First-principles data

With scalar-relativistic PBE0, we obtain for an isolated neutral Al–In atom pair (lowest state found, referenced to the free atoms) (remark: not checked against measurements) an interaction energy (0.5 Å apart) of 1200.1 eV, an interaction energy (0.6 Å apart) of 692.1 eV, an interaction energy (0.7 Å apart) of 428.7 eV, an interaction energy (0.8 Å apart) of 273.8 eV, an interaction energy (0.9 Å apart) of 170.2 eV and an interaction energy (1 Å apart) of 106.8 eV.
Calculations on a surface O atom (bonded to H and Si, and to Hf of the adsorbate; level with the adsorbate-free surface's top heavy atom) beside the adsorbed product of the step O-Hf(NEtMe)3* + tBuOH → O-Hf(NEtMe)2(OtBu)* + HNEtMe (earlier: Hf(NEtMe)4 binds at O-H and loses NEtMe as HNEtMe) on (101)-oriented α-cristobalite SiO2 with a single-silanol surface concentration of 4.9 × 10¹⁴ cm⁻² (adsorbed at an areal density of 0.61/nm²) with r2SCAN on r2SCAN+rVV10 geometries (remark: the product may have lower forms) yield a Bader charge of O (ground state) of -1.48 e and a Bader charge of O (with the core hole, counting its charge) of -0.92 e.